{"compound": "Ir2AuZn3", "space_group": "C2/m", "system": "In dopant on a Zn site (8-fold site), 1 out of 12", "method": "HSE06 hybrid DFT", "average DOS within approximately ±0.4 eV of the Fermi level [states/eV per atom]": 0.151}
{"compound": "Cr2Ir", "space_group": "Fd-3m", "system": "Sb dopant on a Cr site, 1 out of 16", "method": "DFT (PBEsol)", "average DOS within approximately ±0.4 eV of the Fermi level [states/eV per atom]": 0.891}
{"compound": "MgLa2Ni4Ge3", "space_group": "P-4m2", "system": "neutral vacant La site, supercell of 30 atoms", "method": "r2SCAN+rVV10", "average DOS within approximately ±0.4 eV of the Fermi level [states/eV per atom]": 0.671}
{"compound": "BaAg6P2", "space_group": "P4/mmm", "system": "neutral vacant P site, supercell of 36 atoms", "method": "DFT (PBEsol)", "average DOS within approximately ±0.4 eV of the Fermi level [states/eV per atom]": 0.284}